Simulation summary

crystal  space group  case  theory  remark  result
Si36F8O68 model of FSG (SiOF) containing 7 atom % F  -  one Cl2 molecule, at one cell's bottleneck, in a ring of 9 Si and 9 O atoms, centred 2.36 Å from the nearest atom of the undisturbed glass, closest contact Cl to O 2.72 Å  PBE0-D3(BJ) on r²SCAN+rVV10 geometries  not checked against measurements; the glass is a bond-switching model  barrier to permeation (highest point of the easiest path through the glass, relative to the free gas) 1.03 eV; barrier to diffusion (highest point of the easiest path through the glass, relative to the lowest site) 1.43 eV
Al adatom on free-standing graphene with a divacancy having 4 edge C atoms substituted by N  -  -  r²SCAN+rVV10  this method missed its lab check  binding energy (at its deepest site, against the free atom, positive if bound) 8.15 eV; energy relative to bulk Al (at its deepest site) -4.41 eV; energy relative to an adatom on the pristine sheet (at its deepest site) -7.07 eV
zinc-blende CdS  F-43m  interstitial Zn  r²SCAN  -  Bader charge of the Zn atom (defect charge +2) 0.95 e
ZrCl4 adsorbed on Ru(0001)-(2×2)-O with 0.25 ML O in hcp hollows  -  coverage 0.99 per nm², intact  vdW-DF2  -  shortest bond from adsorbate Zr to surface O 2.12 Å
clean C54 TiSi2(001) surface  -  surface Ti atom (bonded to 8 Si, and to N of the adsorbate; 0.1 Å below the adsorbate-free surface's top heavy atom) beside reacted NO (split into N (on Si and Ti) and O (on Si and Ti)), coverage 0.64 per nm²  RPBE ΔSCF on r²SCAN+rVV10 geometries  its lab check passed, but had no case like this; the thin slab distorts; the surface is metastable, as it has a lower form; its calibration, in a metal, may not carry over; other products may be lower  core-level Ti 2p3/2 binding energy (from the Fermi level, calibrated to one measured line) 453.80 eV
reaction Al(CH3)2(Cp)* → Al(CH3)(Cp)* + CH3* on Al-terminated Al3Ti(110)  -  -  harmonic transition-state theory on RPBE//rev-vdW-DF2  no saddle was found on the path; a reactant or product has no intact minimum  log10 of the backward rate constant in s⁻¹ (300 °C, per site at unit coverages) 9.4
hydroxylated (-111) surface of monoclinic HfO2 with 2.3 terminal and 2.3 bridging OH groups per nm²  -  F atom (bonded to W, and to Hf of the surface; one of 3 alike) of intact adsorbed WF6, coverage 0.76 per nm²  HSE06 ΔSCF on r²SCAN+rVV10 geometries  its lab check passed, but had no case like this  core-level F 1s binding energy (from the vacuum level of the adsorbate-free surface, calibrated to one measured line) 690.06 eV
a free-standing (001) film of 6 cation layers cut from polar orthorhombic (Pca21) Hf0.5Zr0.5O2  -  polar axis c, Hf and Zr in alternate planes, 1×2 cell, with 2 × (OH⁻ added on the positive face and H⁺ added on the negative face) per 53 Å² cell  r²SCAN+rVV10  not checked against measurements  mean bond length of O bound to 2 cations (at the polarization's negative face) 2.01 Å; mean Bader charge of O bound to 2 cations (at the polarization's negative face) -1.26 e; mean bond length of O bound to 3 cations (at the polarization's negative face) 2.15 Å; mean Bader charge of O bound to 3 cations (at the polarization's negative face) -1.32 e; mean bond length of O bound to 4 cations (at the polarization's negative face) 2.23 Å; mean Bader charge of O bound to 4 cations (at the polarization's negative face) -1.36 e
gas-phase reaction cyclo[C(CH3)(SiCl3)CHCHCHCH] → MeCp + SiCl3  -  -  rev-vdW-DF2//PBE0-D3(BJ)  not checked against measurements  reaction enthalpy at 298 K 267.2 kJ/mol
polar Pca2₁ ZrO2 containing Sc on 6.25% of cation sites together with compensating O-site vacancies on 1.56% of O sites  -  (111) film at +2% biaxial strain, one quasi-random Zr30Sc2O63 cell, single domain, axis 1 the long one and 3 along the polarization as counted from fluorite  r²SCAN  not checked against measurements  piezoelectric constant e33 -1.35 C/m²; piezoelectric constant e31 -2.85 C/m²; piezoelectric constant e32 -2.16 C/m²; piezoelectric constant e15 -0.40 C/m²; piezoelectric constant e24 0.77 C/m²
AlRu  Pm-3m  Ru_Al-V_Al pair  PBEsol  the same calculation in r2SCAN missed its lab check on diffusion in compounds; its lowest form is Ru vacancy plus 2 × Ru on Al's site; uses lower magnetic states in which it wasn't relaxed  effective formation energy (stoichiometric crystal at 300 °C) 2.95 eV
amorphous InGaZnO4 of low density (5.53 g/cm³)  -  O atom (of a hydroxyl; neighbours In at 2.10 Å (which has 6 O), In at 2.23 Å (4 O); H at 0.974 Å; 0.97 Å from the defect) at interstitial H (charge -1; as a hydroxyl; nearest metals In at 2.6 Å, In at 2.7 Å, In at 2.9 Å, Ga at 3.1 Å and In at 3.3 Å)  r²SCAN  not checked against measurements; a learned potential made the glass; metals trap two of the electrons, and in HSE06 such forms are almost never as stable as charge +1; without the cell's charged background, about 0.2 eV higher per unit of positive charge; with the core hole its sign may differ  initial-state O 1s binding-energy shift (relative to its element's mean in the defect-free film) -0.14 eV; initial-state O 1s binding-energy shift (relative to the same atom without the defect) 0.11 eV